Calculations on rock-salt CdTe (space group Fm-3m) (ε_biax = -0.75% in the (110) plane) with SCAN yield a density of states within about 0.2 eV of the Fermi energy of 0.433 states/eV per atom, an average vF of 5.455 10⁵ m/s, a strain energy Es of 1.153 meV per atom and an average in-plane stress (σxx + σyy)/2 (tensile > 0) of -0.653 GPa.

With PBEsol, we obtain for Cd5OTe4 (space group I-4m2) (at 0.5 GPa) a cell volume per atom of 29.1 Å^3/atom.

With LDA, we obtain for SrY2Te4 (space group P2/m) (remark: doubtful: it includes the strain energy of another functional's geometry) an E_f of -1.49 eV per atom.

With r2SCAN+rVV10, we obtain for C18H10Cl2Sb2O4 (space group P2_1/c) a calculated Eg of 0.00 eV.

With HSE06, we obtain for ZnInGaSe3Te (space group P1) (-1.2% uniaxial strain parallel to [100]) a cell parameter a of 5.818 Å, a lattice parameter b of 5.902 Å, a unit-cell edge length c of 6.917 Å, a mass density of 5.242 g cm⁻³, an avg. NN distance rNN of 2.488 Å and a smallest first-neighbour distance of selenium of 2.425 Å.

With HSE06, we obtain for SrScAgTe3 (space group Cmcm) a calculated lowest direct bandgap of 1.256 eV.

With r2SCAN, we obtain for Pd3In2 (space group P-3m1) a density of states within about 0.2 eV of the Fermi energy of 0.432 states/eV per atom, an elastic modulus C11 of 135.1 GPa, an elastic modulus C12 of 136.0 GPa, an elastic modulus C13 of 73.94 GPa, an elastic modulus C33 of 205.4 GPa and an elastic modulus C44 of 22.87 GPa.

With r2SCANh, we obtain for Ag2HfSO6 (space group Fm-3m) (at 2.5 gigapascals) a calculated Eg of 3.62 eV.

With WC, we obtain for Au2CuBi (space group P4/mmm) a density of states within about 0.2 eV of the Fermi energy of 0.268 states/eV per atom and an average vF of 9.140 10⁵ m/s.

Calculations on Sc3Sn (space group Pm-3m) (fixed Ti3Sn cell) with vdW-DF-C09 yield a density of states within about 0.2 eV of the Fermi energy of 1.387 states/eV per atom and an average vF of 2.281 10⁵ m/s.

With PBEsol, we obtain for V11Mo (space group Immm) (+0.75% uniaxial strain parallel to [010]) a density of states within about 0.4 eV of the Fermi energy of 1.509 states/eV per atom, a strain energy Es of 0.512 meV per atom and a tension-positive uniaxial stress of 1.567 GPa.

With r2SCAN, we obtain for RbMg4Bi3 (space group P4/mmm) a cell parameter a of 4.785 Å, a unit-cell edge length c of 11.42 Å, a mass density of 5.140 g cm⁻³ and an avg. NN distance rNN of 3.055 Å.